Computed values

Within r2SCAN+rVV10, a ferroelectric Pca2_1 Hf0.5Zr0.5O2(001) film sandwiched between Ti-terminated TiN(111) electrodes under short-circuit conditions (8 cation planes thick, ordered alloy, rock-salt TiN strained to fit the film, abrupt single-domain model, polarization counted from cubic fluorite, with 1/2 N added for each outermost cation at its top interface, polarized away from the top interface, planes counted from the interface that the polarization points away from) (remark: not checked against measurements; the film became distorted at an interface) is found to have an average Bader charge of the cations in cation plane 7 of 2.54 e and an average Bader charge of the cations in cation plane 8 of 1.97 e. Within ωB97M-V//ωB97X-D3(BJ), the gas-phase dissociation SiCl2(OEt)⁻ → SiCl(OEt) + Cl⁻ (remark: not checked against measurements) is found to have a 0 K dissociation energy of 1.65 eV. a single Al dopant replacing a host atom 4.6 Å under the Mo(100) surface was studied in BEEF-vdW on rescaled rev-vdW-DF2 geometries (remark: the same calculation in rev-vdW-DF2 missed its lab check on pure metals), where its ΔE_sub (Al from Al(s), Mo to Mo(s)) equals -0.15 eV. Within LDA on r2SCAN geometries, slip by 1/2[1-10] on the (110) plane in CoSi2 (cobalt silicide) (space group Fm-3m) (glide plane in the 1.88 Å interlayer gap) (remark: not checked against measurements) is found to have a γus (normal relaxation only) of 1940 mJ/m². acac* + O* → CH3C(O)CHC(CH2)O* + OH* on the Rh(211) surface (acac: acetylacetonate) was studied in harmonic transition-state theory on r2SCAN+rVV10//rev-vdW-DF2 (remark: the same calculation in rev-vdW-DF2 missed its lab check on barriers; a lower path, on which other bonds change too, may exist; the barrier may be too low, as DFT didn't follow the whole path; the slab's lower magnetic state isn't used), where its log10(kf/s⁻¹) at 200 °C, per site at unit coverages equals 3.0, its log10(kf/s⁻¹) at 300 °C, per site at unit coverages equals 4.4, its log10(kf/s⁻¹) at 400 °C, per site at unit coverages equals 5.5 and its 300 °C reverse rate constant per site at unit coverages, log10(k/s⁻¹) equals 1.3. Within r2SCAN on r2SCAN+rVV10 geometries, a surface N atom (bonded to H and Si, and to Si of the adsorbate; donating an H bond to N; level with the adsorbate-free surface's top heavy atom) beside the adsorbed product of the step N-SiCl3* + NH3 → N-SiCl2(NH2)* + HCl (earlier: SiCl4 binds at N-H and loses Cl as HCl) on β-Si3N4(0001) with 6.0 NH2 and 6.0 NH per nm² (coverage 0.67 per nm²) (remark: the product may have lower forms) is found to have a Bader charge on N in the ground state of -2.03 e and a Bader charge on core-ionised N, counting the hole's positive charge of -1.63 e. Within DD-PBE0 on HSE06 geometries, a chromium atom occupying a zinc lattice site in zincite (ZnO) (charge +2, spin 1, about C3v symmetry, nucleus: O with 1 Cr at 1.79 Å and 3 Zn at 2.11 Å, 1.79 Å from the atom with the most spin) is found to have a ¹⁷O isotropic hyperfine coupling constant of 0.98 MHz, a ¹⁷O anisotropic hfi parameter (A∥ − a)/2 of 4.41 MHz, a ¹⁷O quadrupolar coupling constant CQ of -2.35 MHz and a spin density integrated over the atom's Voronoi cell of 0.026 electrons. Within HSE06 on r2SCAN geometries, an O atom (bonded to 1 In and 2 Ga; 3.31 Å from the defect) at interstitial H (charge -1; as a hydroxyl; nearest metals Ga at 2.5 Å, Ga at 2.7 Å, In at 2.8 Å, In at 3.0 Å and Ga at 3.2 Å) in amorphous mixed oxide of indium, gallium and zinc in the atomic proportions 2:3:1 (remark: such values missed their lab check; a learned potential made the glass; it may ionize in a larger cell; metals trap two of the electrons, and in HSE06 such forms are almost never as stable as charge +1) is found to have a C_Q (e²qQ/h) of ¹⁷O of 6.15 MHz. Within r²SCAN, Pca2_1 ZrO2:Ge with 6.25% Ge on the cation sublattice and 3.12% uncompensated O vacancies on the O sublattice (all stresses relaxed to zero, one SQS model Zr30Ge2O62, homogeneous (not domain-wall) switching with polar and spacer layers swapped) (remark: the same calculation in r2SCAN+rVV10 missed its lab check; real films switch at far lower fields) is found to have an intrinsic coercive field from max. dE/dP along the path, forward switching of 16.8 MV/cm and a theoretical intrinsic coercivity from the steepest slope of the polarization-reversal path, backward of 3.7 MV/cm. The reaction Si-H* + AlMe2(OiPr) → Si-AlMe(OiPr)* + CH4 (ligand exchange on a hydrogen-ended surface) on H-passivated Si(100)-(2×1), each dimer atom bonded to one H (cell cross-section 1.18 nm² parallel to the surface) was studied in r2SCAN+rVV10, where its transition-state interatomic distance of the H–C bond made in the reaction equals 1.53 angstrom, its transition-state interatomic distance of the Al–Si bond made in the reaction equals 2.67 angstrom, its R(Si-H) in the transition-state geometry, bond broken equals 1.86 angstrom, its R(Al-C) in the transition-state geometry, bond broken equals 2.09 angstrom and its lower bound on the size of the imaginary frequency along the reaction coordinate at the TS equals 1151 1/cm. An O atom (bonded to 2 In, 1 Ga and 1 Zn; 3.08 Å from the defect) at an O vacancy holding two H (charge +2; as one H on metal and a hydroxyl; the missing O was bonded to 2 Ga and 1 Zn; nearest metals Ga at 1.8 Å, Ga at 1.9 Å, Zn at 2.5 Å, Zn at 3.9 Å and Ga at 3.9 Å) in amorphous InGaZnO4 was studied in r²SCAN (remark: such values missed their lab check; a learned potential made the glass), where its C_Q (e²qQ/h) of ¹⁷O equals 2.77 MHz and its quadrupolar asymmetry parameter ηQ equals 0.30. a regular In-O bond near the interface of amorphous Al2O3 on bixbyite In2O3(001) (0.3 Å into the amorphous Al2O3 from interface 1, total charge 0, reaction: In-O + H2 → In-H + H-O) was studied in HISS + transition-state theory with a kT/h prefactor (remark: one path at one site in one model; the bonds that change differ from those named; the products have a lower arrangement; not checked against measurements), where its log10 of the ZPE-corrected reverse rate constant in s⁻¹ at 125 °C equals 4.3 and its log10 of the ZPE-corrected reverse rate constant in s⁻¹ at 400 °C equals 8.0. Within ωB97M-V/SMD//B3LYP-D4, the intermediate in the aqueous cleavage of the Si-O bond of Si(OSi(OH)3)F2-OSi(OH)3 (a cluster model of SiO2) by H3PO4 (3 further explicit waters, etchant at 1 mol/L, associative path; at this point: adduct) is found to have a Si-O Wiberg bond order (bond to the leaving group) of 0.67, a net atomic charge of the silicon centre from intrinsic atomic orbitals of 1.98 e and a charge of the departing O atom in the intrinsic atomic orbital basis of -1.02 e. Within HSE06, As on Si's site next to interstitial H in 4H-SiC (space group P63mc) (in its lowest form at each charge) (remark: the pair may not be bound; not checked against measurements) is found to have a relaxation volume in charge state +2 with the Fermi level at the valence band maximum of 4.1 Å3, a defect relaxation volume in charge state +2 at EF = E_CBM of 4.8 Å3, a ∂E^f/∂ε_biax, (001) plane, tensile ε > 0, q = +2, EF = VBM of -167 meV/%, a dE_f/dε for uniaxial stress ∥ [100] (ε > 0 in tension, q = +2, EF = E_VBM, min. over orientations) of -103 meV/% and a max. dE_f/dε over orientations (uniaxial stress ∥ [100], tensile ε > 0, q = +2, EF = E_VBM) of -44 meV/%. the aqueous half-reaction [AuCl(H2O)3]²⁺ + 2 e⁻ ⇌ [AuCl(H2O)] + 2 H2O was studied in PBE0-D3(BJ)/SMD//B3LYP-D4 with no outer waters and a literature proton hydration energy (remark: the same calculation in ωB97M-V/SMD missed its lab check; the method's mean absolute error on like measurements is 0.38 V), where its E⁰ vs. standard hydrogen electrode equals 1.99 V. Within r2SCAN with HSE06 band edges + a polaron self-interaction correction, interstitial magnesium in ferroelectric LiNbO3 (remark: a lower state may be missing; the host's gap is unsure; the guest may have taken a host atom's site) is found to have a (+1/+2) thermodynamic transition level above the valence band edge of 4.41 eV and a (+1/+2) thermodynamic transition level below the conduction band edge of 0.62 eV.